Compound  Method  Remark  Log10 of the forward rate constant in s⁻¹ (200 °C)  Log10 of the forward rate constant in s⁻¹ (300 °C)  Log10 of the forward rate constant in s⁻¹ (400 °C)  Log10 of the backward rate constant in s⁻¹ (300 °C, per site at unit coverages)
surface reaction BF(ads) → B(ads) + F(ads) on Ir(211)  harmonic transition-state theory on RPBE//rev-vdW-DF2  the barrier may be too low, as DFT didn't follow the whole path  -5.5  -2.3  -0.1  6.2